Simulation summary

formula  case  theory  remark  result
bare Cu(100) surface  ordered monolayer of the phosphonic acid C4H11O3P (R-PO(OH)2 → RPO3* + H2, R = butyl), packing density 4.51 molecules/nm², 2 per supercell  r2SCAN+rVV10 on rev-vdW-DF2 geometries  not checked against measurements  reaction energy per molecule (from the uncoated surface and the gas, negative if favourable) -1.67 eV; work function of the uncoated surface 4.65 eV
bare (001) surface of the monoclinic polymorph of HfO2  ordered monolayer of the carboxylic acid C5H10O2 (R-COOH → RCOO* + H*, R = butyl, H* on a surface anion), packing density 3.79 molecules/nm², 1 per supercell  rev-vdW-DF2  not checked against measurements; includes a rearrangement of the surface  reaction energy per molecule (from the uncoated surface and the gas, negative if favourable) -2.61 eV; reaction energy per area (from the uncoated surface and the gas, negative if favourable) -9.9 eV/nm²
clean (0001) facet of α-phase Al2O3  ordered monolayer of the thiol C10H5F17S (R-SH → RS* + H*, R = 1H,1H,2H,2H-perfluorodecyl, H* on a surface anion), packing density 2.04 molecules/nm², 2 per supercell  r2SCAN+rVV10 on rev-vdW-DF2 geometries  not checked against measurements; a surface atom has sunk, which raises the work function, and another form may be as low  reaction energy per molecule (from the uncoated surface and the gas, negative if favourable) -2.88 eV
bare Mo(110) surface  ordered monolayer of the phosphonic acid C4H11O3P (R-PO(OH)2 → RPO3H* + ½ H2, R = butyl), packing density 3.58 molecules/nm², 1 per supercell  r2SCAN+rVV10 on rev-vdW-DF2 geometries  not checked against measurements  reaction energy per molecule (from the uncoated surface and the gas, negative if favourable) -3.15 eV; work function of the uncoated surface 4.76 eV
bare Ru(0001) surface  ordered monolayer of the carboxylic acid C12H24O2 (R-COOH → RCOO* + ½ H2, R = undecyl), packing density 5.29 molecules/nm², 1 per supercell  r2SCAN+rVV10 on rev-vdW-DF2 geometries  not checked against measurements  reaction energy per molecule (from the uncoated surface and the gas, negative if favourable) -2.26 eV; work function of the uncoated surface 5.16 eV
bare W(110)  ordered monolayer of the phosphonic acid C18H39O3P (R-PO(OH)2 → RPO3* + H2, R = octadecyl), 4.72 molecules per nm², 1 per cell  rev-vdW-DF2  not checked against measurements  reaction energy per molecule (from the uncoated surface and the gas, negative if favourable) -4.89 eV; reaction energy per area (from the uncoated surface and the gas, negative if favourable) -23.1 eV/nm²; work function of the uncoated surface 5.07 eV
pristine TiN(100)  ordered monolayer of the phosphonic acid C2H7O3P (R-PO(OH)2 → RPO3H* + ½ H2, R = ethyl), packing density 3.74 molecules/nm², 1 per supercell  optB88-vdW on rev-vdW-DF2 geometries  not checked against measurements  reaction energy per molecule (from the uncoated surface and the gas, negative if favourable) -3.41 eV